Calculated properties

With r2SCAN meta-GGA, we obtain for TaBe (Cmcm) a density of 12.09 g/cm³, an energy of cohesion of 6.09 eV per atom and a total density of states (TDOS) at EF of 0.602 per eV per atom.

Calculations on CaMg2N2 (P-3m1) with r2SCAN meta-GGA yield a density of 2.97 g/cm³, a formation energy with respect to competing phases of -48 meV per atom and an energy of cohesion of 4.00 eV per atom.

Measurements on ScAlO3 (perovskite, Pnma) find a density of 4.28 g/cm³. Calculations on ScAlO3 (P63cm) with r2SCAN meta-GGA yield a density of 3.90 g/cm³, a formation energy with respect to competing phases of 13 meV per atom and an energy of cohesion of 6.79 eV per atom.

With r2SCAN meta-GGA, we obtain for NbGeSb (P4/nmm) a density of 8.31 g/cm³, a formation energy with respect to competing phases of -47 meV per atom, an energy of cohesion of 4.66 eV per atom and a total density of states (TDOS) at EF of 0.23 per eV per atom.

With r2SCAN meta-GGA, we obtain for Pd4Pt4Ga (I4/mmm) a density of 15.74 g/cm³, a formation energy with respect to competing phases of 32 meV per atom, an energy of cohesion of 4.87 eV per atom and a total density of states (TDOS) at EF of 1.11 per eV per atom.

With r2SCAN meta-GGA, we obtain for W3SeF16 (P1) a density of 4.61 g/cm³, a formation energy with respect to competing phases of 22 meV per atom and an energy of cohesion of 4.71 eV per atom.

Calculations on Hf5Te3 (P63/mcm) with r2SCAN meta-GGA yield a density of 12.19 g/cm³, a formation energy with respect to competing phases of 359 meV per atom, an energy of cohesion of 5.12 eV per atom and a total density of states (TDOS) at EF of 0.49 per eV per atom.

When Na2ZrO3 (hexagonal) is measured, the density is 4 g/cm³. Calculations on Na2ZrO3 (C2/c) with r2SCAN meta-GGA yield a density of 4.13 g/cm³, a formation energy with respect to competing phases of -162 meV per atom and an energy of cohesion of 5.54 eV per atom.

With r²SCAN+rVV10, we obtain for Ru2HfSi (Fm-3m) a density of 11.78 g/cm³, a formation energy with respect to competing phases of -88 meV per atom and an energy of cohesion of 7.08 eV per atom.

With r2SCAN meta-GGA, we obtain for AgSbO3 (C2/m) a density of 6.45 g/cm³ and a formation energy with respect to competing phases of 52 meV per atom.

With r²SCAN+rVV10, we obtain for In5Ge4Se14 (C2/m) a density of 5.55 g/cm³, a formation energy with respect to competing phases of 33 meV per atom, an energy of cohesion of 3.42 eV per atom and a total density of states (TDOS) at EF of 0.41 per eV per atom.

With r2SCAN meta-GGA, we obtain for LaGdUO6 (P21/m) a density of 8.42 g/cm³, a formation energy with respect to competing phases of 9 meV per atom and an energy of cohesion of 7.05 eV per atom.

With r²SCAN+rVV10, we obtain for KAg (Pm-3m) a density of 3.85 g/cm³, an energy of cohesion of 1.85 eV per atom and a total density of states (TDOS) at EF of 0.159 per eV per atom.

Calculations on TiFeOs2Al2 (Cmmm) with r2SCAN meta-GGA yield a density of 10.94 g/cm³, a formation energy with respect to competing phases of 115 meV per atom, an energy of cohesion of 5.93 eV per atom and a total density of states (TDOS) at EF of 0.49 per eV per atom.

Calculations on Rb2NaBi (P63/mmc) with r²SCAN+rVV10 yield a density of 3.93 g/cm³, a formation energy with respect to competing phases of -12 meV per atom and an energy of cohesion of 1.84 eV per atom.

Calculations on Y23Ir20 (P-3m1) with r2SCAN meta-GGA yield a density of 10.81 g/cm³, a formation energy with respect to competing phases of 28 meV per atom, an energy of cohesion of 6.36 eV per atom and a total density of states (TDOS) at EF of 0.26 per eV per atom.

Calculations on ZnGa2GeAsP3 (Cm) with r2SCAN meta-GGA yield a density of 4.47 g/cm³, a formation energy with respect to competing phases of 6 meV per atom and an energy of cohesion of 3.39 eV per atom.

With r2SCAN meta-GGA, we obtain for ZrNi4Ag (F-43m) a density of 9.24 g/cm³, a formation energy with respect to competing phases of -16 meV per atom, an energy of cohesion of 4.85 eV per atom and a total density of states (TDOS) at EF of 0.61 per eV per atom.

Experimentally, Y4Al2O9 (P21/c) has a density of 4.497 g/cm³ (ceramic, 99.5% dense, spark plasma sintered at 1800 C, Archimedes). With r2SCAN meta-GGA, we obtain for yttrium aluminium monoclinic (Y4Al2O9) a density of 4.51 g/cm³, a formation energy with respect to competing phases of 20 meV per atom and an energy of cohesion of 6.98 eV per atom.

With r2SCAN meta-GGA, we obtain for AgCu2AsTe4 (I-42m) a density of 6.08 g/cm³, a formation energy with respect to competing phases of 16 meV per atom, an energy of cohesion of 2.88 eV per atom and a total density of states (TDOS) at EF of 0.16 per eV per atom.

With r2SCAN meta-GGA, we obtain for Zr2Si3Te (Cmcm) a density of 5.45 g/cm³, a formation energy with respect to competing phases of -3 meV per atom, an energy of cohesion of 5.39 eV per atom and a total density of states (TDOS) at EF of 0.21 per eV per atom.

With r²SCAN+rVV10, we obtain for Hg5Cd12GeSe6S12 (Cm) a density of 5.75 g/cm³, a formation energy with respect to competing phases of 55 meV per atom and an energy of cohesion of 2.69 eV per atom.

With r2SCAN meta-GGA, we obtain for SrRh3O6 (C2/m) a density of 5.89 g/cm³, a formation energy with respect to competing phases of 37 meV per atom, an energy of cohesion of 4.90 eV per atom and a total density of states (TDOS) at EF of 0.20 per eV per atom.

In experiments on LiFe6Ge6 (hexagonal, P6/mmm), the density is 7.21 g/cm³ (directly measured, not X-ray density). Calculations on LiFe6Ge6 (Immm) with r2SCAN meta-GGA yield a density of 7.30 g/cm³, an energy of cohesion of 4.16 eV per atom and a total density of states (TDOS) at EF of 0.357 per eV per atom.